Simulation summary

substitutional As on a threefold-coordinated C site with three Si neighbors near the 4H-SiC/SiO₂ interface (polar faces), 1.0 Å into the 4H-SiC from its (0001̄) carbon-face interface with SiO₂ (interface 2); r2SCAN (remark: one site in one model; the same calculation in HSE06 missed its lab check); thermodynamic transition level ε(+1/0) relative to the 4H-SiC valence band maximum: 0.00 eV